Calculated properties

P on Ge's site with added H near the interface of GeO2 on Ge(001) (3.6 Å into the Ge from interface 1) was studied in HSE06 hybrid DFT (remark: one site in one model; shallow levels aren't counted), where its charge state of lowest formation energy over the whole Ge band gap equals 0.00 e.